crystal & space group & system & method & result \\
\hline
stannite-type copper zinc germanium sulfide & - & Bi-for-Ge substitution (BiGe), 1 in every 4 substituted & DFT-r2SCAN & lattice parameter a 5.335 Å; c lattice constant 10.76 Å; mean distance between the dopant and its 4 nearest neighbours 2.607 Å; atomic volume change ΔΩ/Ω$_{0}$ 3.345 % \\
monoclinic GeSi$_{5}$ & C2 & P-for-Ge substitution (PGe), 1 in every 8 substituted & DFT-r2SCAN & lattice parameter a 12.22 Å; b-axis length 5.443 Å; c lattice constant 7.741 Å; mean distance between the dopant and its 4 nearest neighbours 2.344 Å; atomic volume change ΔΩ/Ω$_{0}$ -0.776 % \\
MgCd3Po4 & I-42m & - & DFT-r2SCAN & lattice parameter a 6.767 Å; c lattice constant 13.29 Å \\
monoclinic Ga$_{5}$AlPAs$_{5}$ & Cm & Sb-for-As substitution (SbAs) (site 4 of 5), 1 in every 20 substituted & DFT-r2SCAN & lattice parameter a 17.42 Å; b-axis length 3.997 Å; c lattice constant 7.995 Å; mean distance between the dopant and its 4 nearest neighbours 2.584 Å; atomic volume change ΔΩ/Ω$_{0}$ 1.039 % \\
MgCuInTe3 & Cm & Cd substituting for In, 1 in 6 & DFT-r2SCAN & lattice parameter a 14.86 Å; b-axis length 4.431 Å; c lattice constant 6.336 Å; mean distance between the dopant and its 4 nearest neighbours 2.828 Å; atomic volume change ΔΩ/Ω$_{0}$ -0.032 % \\
orthorhombic Ba$_{2}$Ag$_{3}$Al$_{4}$Sn & C222 & Ge-for-Al substitution (GeAl) (site 3 of 3), 1 in every 12 substituted & DFT-r2SCAN & lattice parameter a 6.451 Å; b-axis length 6.489 Å; c lattice constant 11.57 Å; mean distance between the dopant and its 5 nearest neighbours 2.868 Å; atomic volume change ΔΩ/Ω$_{0}$ -0.005 % \\
tetragonal Ga$_{3}$BP$_{4}$ & P$\bar{4}$m2 & Si-for-Ga substitution (SiGa) (site 2 of 2), 1 in every 12 substituted & DFT-r2SCAN & lattice parameter a 3.685 Å; c lattice constant 10.48 Å; mean distance between the dopant and its 4 nearest neighbours 2.252 Å; atomic volume change ΔΩ/Ω$_{0}$ -0.801 % \\
rhombohedral Hf$_{3}$Zr$_{2}$Nb$_{2}$N$_{7}$ & R3m & Bi-for-Nb substitution (BiNb) (site 2 of 2), Bi doping level: 16.7% & DFT-r2SCAN & lattice parameter a 3.200 Å; c lattice constant 55.93 Å; mean distance between the dopant and its 6 nearest neighbours 2.476 Å; atomic volume change ΔΩ/Ω$_{0}$ 2.925 % \\
In4NAs3 & Amm2 & Ge substituting for As (site 1 of 2), 1 in 12 & DFT-r2SCAN & lattice parameter a 4.101 Å; b-axis length 8.292 Å; c lattice constant 11.69 Å; mean distance between the dopant and its 4 nearest neighbours 2.609 Å; atomic volume change ΔΩ/Ω$_{0}$ 0.043 % \\
HfRuPdGa & I-4m2 & - & DFT-r2SCAN & lattice parameter a 4.227 Å; c lattice constant 6.978 Å \\
trigonal TiMoSi$_{3}$C$_{5}$ & P3m1 & - & DFT-r2SCAN & lattice parameter a 3.134 Å; c lattice constant 13.41 Å \\
tetragonal Co$_{2}$PtTe$_{4}$ & I4$_{1}$/amd & Se-for-Te substitution (SeTe), 1 in every 16 substituted & DFT-r2SCAN & lattice parameter a 7.572 Å; c lattice constant 10.69 Å; mean distance between the dopant and its 4 nearest neighbours 2.444 Å; atomic volume change ΔΩ/Ω$_{0}$ -1.152 % \\
orthorhombic PdAu$_{14}$In & Amm2 & - & DFT-r2SCAN & lattice parameter a 9.609 Å; b-axis length 5.771 Å; c lattice constant 10.13 Å \\
orthorhombic BaSn$_{2}$F$_{5}$I & Pmma & Cl-for-F substitution (ClF) (site 3 of 3), 1 in every 20 substituted & DFT-PBEsol & lattice parameter a 9.250 Å; b-axis length 4.293 Å; c lattice constant 9.207 Å; average distance from the impurity site to its closest neighbour 2.573 Å; atomic volume change ΔΩ/Ω$_{0}$ 3.147 % \\
monoclinic CaOF & C2/m & N-for-O substitution (NO), 1 in every 8 substituted & DFT-HSE06 & lattice parameter a 6.460 Å; b-axis length 3.916 Å; c lattice constant 6.364 Å; average distance from the impurity site to its closest neighbour 1.361 Å; atomic volume change ΔΩ/Ω$_{0}$ 0.710 % \\
ScNi5 & P6/mmm & Mn substituting for Ni (6-fold site), 10% Mn & DFT-PBEsol & lattice parameter a 4.717 Å; c lattice constant 3.905 Å; mean distance between the dopant and its 6 nearest neighbours 2.382 Å; atomic volume change ΔΩ/Ω$_{0}$ 1.690 % \\
trigonal Y$_{3}$Se$_{2}$ & P$\bar{3}$m1 & - & DFT-r2SCAN & lattice parameter a 3.917 Å; c lattice constant 9.989 Å \\
orthorhombic NiAl$_{3}$ (nickel trialuminide) & Pnma & Fe-for-Al substitution (FeAl) (3-fold site), Fe doping level: 4.17% & DFT-PBEsol & lattice parameter a 6.597 Å; b-axis length 7.282 Å; c lattice constant 4.727 Å; mean distance between the dopant and its 3 nearest neighbours 2.530 Å; atomic volume change ΔΩ/Ω$_{0}$ -1.202 % \\
hexagonal Y$_{2}$CuAs$_{2}$ & P6$_{3}$/mmc & La-for-Y substitution (LaY), 1 in every 12 substituted & DFT-r2SCAN & lattice parameter a 4.115 Å; c lattice constant 14.51 Å; mean distance between the dopant and its 9 nearest neighbours 3.094 Å; atomic volume change ΔΩ/Ω$_{0}$ 1.417 % \\
cubic Ti$_{6}$In$_{2}$O & Fm$\bar{3}$m & - & DFT-r2SCAN & lattice parameter a 8.329 Å; mass per unit volume 6.124 g/cm^3; ⟨d$_{NN}$⟩ 2.340 Å; minimum interatomic distance 2.166 Å \\
orthorhombic RuAg$_{6}$Pd$_{2}$ & Immm & - & DFT-PBEsol & lattice parameter a 4.020 Å; b-axis length 8.363 Å; c lattice constant 8.470 Å; mass per unit volume 11.21 g/cm^3; ⟨d$_{NN}$⟩ 2.759 Å; mean interatomic distance between palladium and its 12 nearest neighbouring atoms 2.821 Å \\
Ni2Ge & P63/mmc & Mn substituting for Ge, 1 in 12 & DFT-r2SCAN & lattice parameter a 3.988 Å; c lattice constant 5.024 Å; mean distance between the dopant and its 11 nearest neighbours 2.547 Å; atomic volume change ΔΩ/Ω$_{0}$ 0.216 % \\
Nb5Ir7 & Pmm2 & Fe substituting for Ir (site 5 of 5), 1 in 14 & DFT-r2SCAN & lattice parameter a 2.827 Å; b-axis length 13.69 Å; c lattice constant 4.819 Å; mean distance between the dopant and its 12 nearest neighbours 2.789 Å; atomic volume change ΔΩ/Ω$_{0}$ -0.253 % \\
orthorhombic MgAl$_{2}$O$_{4}$ (magnesium aluminate) & Cmcm & As-for-Mg substitution (AsMg), 1 in every 6 substituted & DFT-HSE06 & lattice parameter a 2.793 Å; b-axis length 9.219 Å; c lattice constant 9.507 Å; mean distance between the dopant and its 6 nearest neighbours 2.294 Å; atomic volume change ΔΩ/Ω$_{0}$ 3.017 % \\